With r2SCAN+rVV10, we obtain for Y$_2$GaS (space group Cmcm) a formation enthalpy of -1.56 eV atom⁻¹.
Calculations on Mn$_6$Au(P$_3$O$_{10}$)(P$_2$O$_7$)$_2$ (space group P2$_1$/m) with r2SCAN+U yield a formation enthalpy of -2.33 eV atom⁻¹.
With r²SCAN, we obtain for Y$_3$Ni$_6$Ge$_2$ (space group Im-3m) a formation enthalpy of -0.56 eV atom⁻¹.
With r²SCAN, we obtain for LuAsO$_4$ (space group I4$_1$/a) a formation enthalpy of -2.57 eV atom⁻¹.